DFT results

[r2SCAN+D3(BJ)] Rh2Pd3 (10-11) surface (R-3m), 9.4 Å thin film: theoretical bandgap = 0.00 eV
[PBEsol] LaIrRhAs2 (P4/nmm): theoretical bandgap = 0.00 eV
[PET-MAD-S 1.6 (machine-learned potential)] Mg4Cd4S4Te3Se (I4/mmm): Θ_D (elastic) = 291.6 K
[r2SCAN+rVV10] CsTiTe2 (C2/c) (remark: doubtful): directional harmonic mean hole mass ⟨1/m_h*⟩⁻¹ = 3.931 m_0
[PET-OMat-S (machine-learned potential)] Hf4SnC2Se (P-6m2) (remark: without LO-TO splitting): top zone-centre optical mode = 578 cm⁻¹
[HSEsol] ZnSnF6 (R-3), Ga substituting for Sn, 1 in 4: net spin magnetisation per cell = 1 μ_B, largest on-site spin moment = 0.097 μ_B
[r2SCAN] AgSn (100) surface (I4/m), 5.3 Å thin film: theoretical bandgap = 0.00 eV
[r2SCAN] Ba2Au2Sn (100) surface (Immm), 4.8 Å thin film: ionization potential = 2.58 eV
[PBEsol] TaWMo2C4 (P3m1): density of electronic states g(E) within roughly 0.4 eV on either side of the Fermi level = 0.344 states/eV per atom
[r2SCAN] Zn5SeTe4 (100) surface (I-4m2), 8.5 Å thin film: ionization potential = 5.47 eV
[HSE06] KLiCrO4 (I-4), Mo substituting for Cr, 1 in 4: theoretical largest eigenvalue gap in the neighborhood of the Fermi level = 4.666 eV, theoretical HOMO-LUMO gap = 4.666 eV
[r2SCAN] TaPtAl (F-43m): mean atomic volume = 18.3 Å³/atom